Simulation summary

[rev-vdW-DF2] hydroxylated α-cristobalite SiO2(101) (single silanols, 4.9 OH/nm²), band of the Si-O stretch of OH bonded to Si (mixed with the motion of the slab's own bonds; the lower in wavenumber of 2 such; one mode per cell) at the reacting site before the step O-HfCl3* + HCOOH → O-HfCl2(O2CH)* + HCl (earlier: HfCl4 binds at O-H and loses Cl as HCl), supercell cross-section 1.6 nm² (remark: not checked against measurements): IR band intensity per simulation cell (electric field along the surface normal) = 41 km/mol
[ωB97M-V//ωB97X-D3(BJ)] gaseous Ti(tBu)(OMe)3, name: (tert-butyl)trimethoxotitanium: cation energy change on optimisation from the neutral molecule's geometry = -0.82 eV